Within DFT (r2SCAN), KNiIO6 in #149 is found to have an rms vibrational amplitude of potassium in the c direction at 298 K of 0.102 Å, an rms displacement of K perpendicular to c at 298 K of 0.135 Å, an rms vibrational amplitude of nickel in the c direction at 298 K of 0.087 Å, an rms displacement of Ni perpendicular to c at 298 K of 0.062 Å, an rms vibrational amplitude of iodine in the c direction at 298 K of 0.084 Å and an rms displacement of I perpendicular to c at 298 K of 0.061 Å. Within r²SCAN+rVV10, MnAlTe4 in #10 is found to have a C15 of -0.9 GPa. Within r²SCAN+rVV10, IO2F in #19 is found to have a root-mean-square displacement of iodine atoms along a at 298 K of 0.099 Å, a b-axis RMS displacement of I at 298 K of 0.090 Å, an rms vibrational amplitude of iodine in the c direction at 298 K of 0.085 Å, a root-mean-square displacement of oxygen atoms along a at 298 K of 0.118 Å, a b-axis RMS displacement of O at 298 K of 0.116 Å and an rms vibrational amplitude of oxygen in the c direction at 298 K of 0.113 Å. La2Pt4AuSb3 in #115 was studied in DFT (r2SCAN), where its La-site field-gradient asymmetry parameter equals 0.41, its Vzz at the Au nucleus equals 12.9 ×10²¹ V/m² and its Au-site field-gradient asymmetry parameter equals 0.00.